Relaxed structures from a DFT study of the reaction SiH4* → SiH3* + H* on Si-terminated CoSi2(111) precovered with 1.8 PF3 per nm²

They can include metastable forms and reference structures, such as a clean host or a free molecule. Learned potentials proposed many of the starting structures, and made any amorphous part.

A slab (Co36F6P2Si72), relaxed in rev-vdW-DF2 with the first 54 atoms held:
116
Lattice="11.3475 0 0 -5.6737 9.8272 0 0 0 27.5" pbc="T T F"
Si 0 2.184 6
Si 3.783 2.184 6
Si 7.565 2.184 6
Si -1.891 5.46 6
Si 1.891 5.46 6
Si 5.674 5.46 6
Si -3.782 8.735 6
Si 0 8.735 6
Si 3.783 8.735 6
Co 1.891 1.092 6.772
Co 5.674 1.092 6.772
Co 9.456 1.092 6.772
Co 0 4.368 6.772
Co 3.783 4.368 6.772
Co 7.565 4.368 6.772
Co -1.891 7.643 6.772
Co 1.891 7.643 6.772
Co 5.674 7.643 6.772
Si 0 0 7.544
Si 3.783 0 7.544
Si 7.565 0 7.544
Si -1.891 3.276 7.544
Si 1.891 3.276 7.544
Si 5.674 3.276 7.544
Si -3.783 6.552 7.544
Si 0 6.552 7.544
Si 3.783 6.552 7.544
Si 1.891 1.092 9.088
Si 5.674 1.092 9.088
Si 9.456 1.092 9.088
Si 0 4.368 9.088
Si 3.783 4.368 9.088
Si 7.565 4.368 9.088
Si -1.891 7.643 9.088
Si 1.891 7.643 9.088
Si 5.674 7.643 9.088
Co 0 0 9.861
Co 3.783 0 9.861
Co 7.565 0 9.861
Co -1.891 3.276 9.861
Co 1.891 3.276 9.861
Co 5.674 3.276 9.861
Co -3.783 6.552 9.861
Co 0 6.552 9.861
Co 3.783 6.552 9.861
Si 0 2.184 10.633
Si 3.783 2.184 10.633
Si 7.565 2.184 10.633
Si -1.891 5.46 10.633
Si 1.891 5.46 10.633
Si 5.674 5.46 10.633
Si -3.782 8.735 10.633
Si 0 8.735 10.633
Si 3.783 8.735 10.633
Si 7.576 0.014 12.186
Si -1.877 3.267 12.174
Si 1.905 3.293 12.187
Si 5.686 3.269 12.174
Si -3.771 6.544 12.174
Si -0.007 6.534 12.186
Si 3.813 6.534 12.186
Si -1.859 9.808 12.188
Si 5.665 9.806 12.187
Co 0.013 2.176 12.916
Co 3.795 2.177 12.917
Co -3.77 8.728 12.917
Co 7.577 2.208 12.962
Co -1.906 5.437 12.962
Co 5.709 5.439 12.961
Co 1.902 5.486 12.963
Co 0.038 8.713 12.962
Co 3.765 8.712 12.963
Si 1.899 1.087 13.68
Si 5.682 1.089 13.694
Si 9.465 1.089 13.694
Si 0.007 4.362 13.694
Si 3.791 4.363 13.695
Si -1.885 7.637 13.694
Si 5.682 7.638 13.695
Si 7.57 4.364 13.761
Si 1.897 7.64 13.788
Si 0.023 2.17 15.205
Si 3.757 2.17 15.205
Si -3.783 8.763 15.206
Si 7.563 2.243 15.264
Si -1.944 5.431 15.264
Si 5.723 5.431 15.263
Si 1.889 5.481 15.275
Si 0.018 8.724 15.274
Si 3.763 8.726 15.275
Co 1.889 1.093 15.999
Co 5.671 1.093 15.991
Co 9.453 1.094 15.99
Co -0.004 4.369 15.99
Co 3.78 4.369 15.992
Co -1.894 7.644 15.991
Co 5.671 7.644 15.992
Co 7.561 4.369 16.392
Co 1.888 7.645 16.391
Si 7.562 0.108 16.644
Si -0.095 6.5 16.644
Si 3.868 6.502 16.646
Si 0.003 0.007 16.672
Si 3.77 0.007 16.673
Si -1.795 3.22 16.668
Si 5.568 3.219 16.667
Si 1.886 3.269 16.672
Si -3.786 6.671 16.667
P 7.556 4.37 18.46
P 1.88 7.651 18.46
F 0.694 8.336 19.25
F 7.556 3.002 19.254
F -2.607 5.053 19.257
F 6.372 5.053 19.256
F 1.878 6.284 19.256
F 3.063 8.336 19.254
